Calculated properties

| formula | space group | method | calculated band gap [eV] |
|---|---|---|---|
| Hf3V4N7 | C2/m | hybrid DFT (HSE06) | 0.00 |